{"compound": "beta-gallium(III) oxide", "space_group": "C2/m", "system": "carbon interstitial, total spin moment of 1 μB in the +1 charge state and 0 μB in the 0 charge state, with a metastable structure in the +1 charge state", "method": "DD-r2SCAN", "remark": "one charge is never the lowest (negative U); such values missed their lab check", "vertical luminescence energy for conduction-band electron capture, initial defect charge +1 [eV]": 0.55, "optical ionization energy (vertical) for electron detrapping from charge 0 [eV]": 3.26}